Q: What does LDA give for the (110) surface of IrPtNi3Al5 [P4mm] (film thickness 8.2 Å)?
A: The mean density of states in a window of roughly ±0.2 eV centred on EF is 0.442 states/eV per atom.

Task: estimate the LDA result for Ca4Sb2N [I4/mmm].
Answer: mean density of states in a window of roughly ±0.2 eV centred on EF 0.474 states/eV per atom

Task: estimate the r2SCAN+rVV10 result for the (110) surface of TaNi2Al [Fm-3m] (film thickness 10.5 Å).
Answer: mean density of states in a window of roughly ±0.2 eV centred on EF 0.571 states/eV per atom

Task: estimate the vdW-DF-cx result for the (100) surface of Ti5Pd [Cmmm] (film thickness 8.7 Å).
Answer: mean density of states in a window of roughly ±0.2 eV centred on EF 1.582 states/eV per atom